Computed values

Task: estimate the DFT-HSE06 result for interstitial C near the interface of nitrided SiO2 on the polar faces of 4H-SiC (0.4 Å into the 4H-SiC from interface 1, the Si face, (0001), of 4H-SiC against nitrided SiO2, bonded to 4 Si at charge +2, bonded to 4 Si at charge -2, Fermi level at the VBM of 4H-SiC, against graphite) (remark: one site in one model; the defect moves or rebonds away from this site; not checked against measurements).
Answer: defect formation energy in charge state +1 3.66 eV, defect formation energy in charge state 0 4.99 eV, defect formation energy in charge state -1 7.15 eV and defect formation energy in charge state -2 9.92 eV

Q: What does DFT-HSE06 give for the O-site F dopant in amorphous InGaZnO (In/Ga/Zn = 2/1/1) (O site originally coordinated by two Ga (1.86, 1.90 Å) and one In (2.05 Å), Fermi level at the CBM, referenced to ½F2 and ½O2) (remark: a learned potential made the glass; not checked against measurements; one site in one model; includes a lasting rearrangement of the glass)?
A: The formation energy in charge state +1 is -1.11 eV.

Q: What does rev-vdW-DF2 give for O adatom on Rh(211) already carrying 9.4 CO species/nm² (1.07 nm² of surface per periodic cell) (remark: this method missed its lab check on clean surfaces)?
A: The ΔEf [H2O(g)/H2(g) reference] is 0.96 eV and the change in adsorption energy relative to the clean surface (positive = weaker binding) is 0.87 eV.

Task: estimate the RPBE//rev-vdW-DF2 result for CH3N(CH)CH adsorbed on Al/Ru-terminated RuAl(110) (remark: the same calculation in rev-vdW-DF2 missed its lab check).
Answer: formation energy relative to CH4(g), NH3(g) and H2(g) 4.33 eV

Task: estimate the DFT-r2SCAN result for O at an interstitial site in amorphous Ga-Zn oxide (Ga:Zn = 2:1 at. ratio) (at a site where it rests at charge 0 as a peroxide ion, with O bonded to Ga at 1.90 Å, and O bonded to Zn at 2.05 Å, Zn at 2.08 Å, Ga at 2.19 Å, Fermi level at the conduction band minimum, against ½O2) (remark: a learned potential made the glass; not checked against measurements, and a related check on crystals missed; a single hole may be bound too weakly; one site in one model; includes a lasting rearrangement of the glass).
Answer: formation energy in charge state -1 -0.38 eV

Task: estimate the DFT-HSE06 result for N on O's site in amorphous In-Zn oxide (In:Zn = 5:1) (mean over 5 sites with 4 In around the defect's anion, Fermi level at the conduction band minimum, against ½N2 and ½O2) (remark: a learned potential made the glass; not checked against measurements, and a related check on crystals missed).
Answer: formation energy in charge state -1 4.45 eV

Task: estimate the RPBE//rev-vdW-DF2 result for SiBrCl on a tetragonal MoSi2(110) surface terminated by both Mo and Si atoms (remark: the same calculation in rev-vdW-DF2 missed its lab check; some starts fell apart, so it may be short-lived).
Answer: formation energy ΔEf with respect to gaseous HCl, SiH4, HBr and H2 -1.95 eV

Q: What does RPBE//rev-vdW-DF2 give for CH2CN adsorbed on Al/Cu-terminated η2-CuAl(001) (axes b < c < a) (remark: the same calculation in rev-vdW-DF2 missed its lab check)?
A: The formation energy relative to CH4(g), NH3(g) and H2(g) is 2.81 eV.

Task: estimate the DFT-HSE06 result for interstitial O near the interface of amorphous HfO2 on amorphous In3GaZn2O8 (0.5 Å into the amorphous In3GaZn2O8 from interface 2, bonded to 1 Hf + 1 O + 2 Zn at charge 0, bonded to 2 Hf + 1 Zn at charge -2, Fermi level at the VBM of amorphous In3GaZn2O8, against O2 molecules) (remark: one site in one model; includes a wider rearrangement of the stack; the defect moves or rebonds away from this site; not checked against measurements).
Answer: defect formation energy in charge state -1 3.10 eV and defect formation energy in charge state -2 4.15 eV

Task: estimate the DFT-HSE06 result for H_i near the a-Y2O3/a-SiO2 interface (3.8 Å inside a-Y2O3 from interface 1, coordinated by 1 O (q = +2) or 3 Y (q = -1), EF = EV of a-Y2O3, H2 molecule reference) (remark: one site in one model; includes a wider rearrangement of the stack; the H stays a proton, with its electrons on the stack's own atoms; not converged with the cell's size; not checked against measurements).
Answer: defect formation energy in charge state 0 0.68 eV

Task: estimate the optB88-vdW//rev-vdW-DF2 result for HCO* on I-precovered Mo(321), 5.4 I nm⁻² (1.11 nm² of surface per periodic cell) (remark: the same calculation in rev-vdW-DF2 missed its lab check on clean surfaces).
Answer: formation energy relative to CH4(g), H2O(g) and H2(g) 1.02 eV and change in adsorption energy relative to the clean surface (positive = weaker binding) 0.87 eV

Q: What does RPBE//rev-vdW-DF2 give for SiH2CH3 adsorbed on Ni/Si-terminated NiSi(111) precovered with 1.7 CH2CHCH2 per nm² (1.16 nm² cell) (remark: the same calculation in rev-vdW-DF2 missed its lab check on clean surfaces)?
A: The formation energy relative to CH4(g), SiH4(g) and H2(g) is -0.06 eV and the change in adsorption energy relative to the clean surface (positive = weaker binding) is 0.09 eV.